Simulation summary

At the hybrid DFT (HSE06) level, Ga$_3$B$_4$P$_7$ (I$\bar{4}$m2, no. 119) (at 3 gigapascals) shows a theoretical band gap of 1.05 eV. At the r²SCAN+rVV10 level, MgCd$_5$S$_6$ (Cm, no. 8) (biaxially strained by -2.4% in the (010) plane) shows a theoretical band gap of 1.82 eV. At the PBE0 level, YTlSnI6 (P312) (on the lattice of YTlGeI6) shows a theoretical band gap of 3.79 eV. According to DFT (LDA), MgHgO$_2$ (R$\bar{3}$m, no. 166) has a theoretical band gap of 1.86 eV.